Simulation summary

An ordered monolayer of the alcohol C10H5F17O (R-OH → RO* + H*, R = 1H,1H,2H,2H-perfluorodecyl, H* on a surface anion) on clean wurtzite ZnO(101̄0) slab (areal density 2.39 nm⁻², 2-molecule supercell) was studied in rev-vdW-DF2 (remark: this kind of calculation missed its lab check; such changes were mostly too negative; protons moved, so the layer isn't quite the equation's product), where its change in work function on coating (the step in the vacuum level, with no band bending) equals 0.02 eV.